Within hybrid DFT (HSE06), a defect pair of silicon at a substitutional site and sulfur at a substitutional site in cubic diamond (carbon) (charge -1, spin 1/2, about Cs symmetry, nucleus: C with 4 C at 1.51 to 1.55 Å, 5.3 Å from the atom with the most spin, mean of 2 alike) is found to have a smallest-magnitude principal value of the ¹³C hyperfine tensor of 20.2 MHz, an A(¹³C) principal value (second largest in magnitude) of 20.5 MHz, a largest-magnitude principal value of the ¹³C hyperfine tensor of 23.4 MHz and a core polarisation term of the ¹³C isotropic HFCC of -0.64 MHz.
A defect pair of a substitutional nitrogen impurity at the oxygen site and a substitutional aluminum impurity at the zirconium site in ordered Hf0.5Zr0.5O2 (space group Pc) (polar orthorhombic phase, Hf and Zr in alternate (001) planes, charge -1, spin 1/2, on the O site with 1 Hf and 2 Zr at a mean 2.11 Å, about C1 symmetry, nucleus: O with 2 Zr at 2.02 to 2.20 Å and 1 Hf at 2.12 Å, 2.7 Å from the atom with the most spin) was studied in hybrid DFT (HSE06), where its PAW-sphere p spin population of the atom equals 0.034 electrons.
Within r²SCAN+rVV10, the reaction Si-O + NH3 → Si-NH2 + H-O of one molecule with one Si-O bond in BSG (Si30B8O72, B:Si = 4:15) (attack on Si bonded to 4 O, cleaving one typical 1.61 Å bond to O that bridges 2 Si at 148°) (remark: this method missed its lab check on reaction energies; the glass is a bond-switching model) is found to have an overall reaction energy from the free gas molecule and guest-free glass to the product (negative if downhill) of 1.05 eV.
An O atom (bonded to 2 In and 2 Zn; 3.20 Å from the defect) at an O vacancy (charge 0; the missing O was bonded to 4 In; nearest metals In at 1.7 Å, In at 2.4 Å, In at 2.5 Å, In at 2.8 Å and Zn at 3.7 Å) in amorphous In-Zn oxide (In:Zn = 2:1) was studied in HSE06 on r²SCAN geometries (remark: such values missed their lab check; a learned potential made the glass; includes a lasting rearrangement of the glass; the sign means little, as η is near 1), where its C_Q(¹⁷O) equals -1.33 MHz.
Within r²SCAN on r²SCAN+rVV10 geometries, an Al atom (in C3H7AlO; bonded to O, and to 3 O of the surface) of the adsorbed product of the step O-H* + O-AlMe(OiPr)* → (O)2Al(OiPr)* + CH4 (earlier: AlMe2(OiPr) monomer binds at O-H and loses Me as CH4) on hydroxylated m-HfO2(-111) with terminal and bridging OH coverages of 2.3 and 2.3 nm⁻² (surface coverage 0.76 nm⁻²) (remark: the product may have lower forms) is found to have a ground-state q_Bader(Al) of 2.45 e, a Bader charge of Al with the core hole (hole charge included) of 2.86 e and a Bader electrons gained by the adsorbate upon core-hole creation (overestimates the charge transfer) of 0.45.
A Ta atom (bonded to 5 Cl, and to 2 N of the surface) of intact adsorbed TaCl5 on clean (10-10)-oriented AlN surface (surface coverage 1.08 nm⁻²) was studied in r²SCAN+rVV10 (remark: partly dissociated, with a bond stretched by over 18%; at best metastable, as a reacted form is lower), where its shortest Ta–Cl bond length equals 2.34 Å, its longest Ta–Cl bond length equals 2.68 Å, its r(Ta_ads–N_surf) equals 2.05 Å and its height relative to the topmost heavy atom of the surface before adsorption equals 1.6 Å.
An O atom (bonded to 1 In and 3 Zn at 1.98 to 2.33 Å) in amorphous In-Zn oxide (In:Zn = 1:2) (defect-free, quenched sample 5) was studied in DFT (r2SCAN) (remark: such values missed their lab check; a learned potential made the glass), where its C_Q(¹⁷O) equals 3.58 MHz and its quadrupolar asymmetry parameter ηQ equals 0.51.
Within DD-r²SCAN, a substitutional tin impurity at the aluminum site in α-aluminium oxide (M_tot = 1 μ_B at q = 0, M_tot = 0 μ_B at q = -1) (remark: one charge is never the lowest (negative U); such values missed their lab check) is found to have an emission FWHM at 0 K for electron capture in charge state 0 of 0.74 eV and a photoluminescence linewidth at 0 K for recombination of a valence-band hole with the defect in charge state -1 of 0.71 eV.
Within DFT (PBEsol), monoclinic Hf0.5Zr0.5O2 (P21/c) alloyed with Al and Ta at 6.25% and 6.25% of the metal sites, respectively (in-plane lattice fixed to the polar phase's (001) plane at 0% biaxial strain, most stable orientation of this phase, one Hf14Zr14Al2Ta2O64 special quasirandom structure) (remark: not checked against measurements) is found to have a relative energy (polar Pca2_1 film = 0) of -40.7 meV per formula unit.
Within hybrid DFT (HSE06), substitutional Si on an Hf site near the amorphous HfO2/amorphous InGaZn4O7 interface (z = 2.5 Å into a-HfO2 (z = 0 at interface 1), bonding neighbors: 7 O) (remark: one site in one model) is found to have a net spin moment, q = +2 of 0.00 μB, a d_min of the Si atom (bond to O, q = +2) of 1.613 Å and an intrinsic atomic orbital charge, Si atom, q = +2 of 1.69 e.
F at the coincidence interface of Ru(0001) with bcc Ta(110) (one solute atom per 0.76 nm², matched at 6:5 surface cells, rotated by 19.5°, Ta strained by 0.2% and -1.8%) was studied in RPBE (remark: not checked against measurements; an idealized interface, with no sites tried inside the Ta), where its segregation energy at the most stable site, relative to a substitutional site in bulk Ru (negative = favorable segregation) equals -3.03 eV.
A defect pair of hydrogen in an interstitial position and a substitutional zirconium impurity at the lanthanum site in hexagonal lanthanum(III) oxide (charge 0, on the O site with 4 La at 2.37 to 2.45 Å, atom: O with 4 La at 2.31 to 2.58 Å and 3 O at 2.85 to 2.88 Å, part of the defect) was studied in HSE06 ΔSCF on r²SCAN geometries (remark: such values missed their lab check), where its ΔEB(O 1s) relative to the perfect-crystal O site average equals -0.17 eV.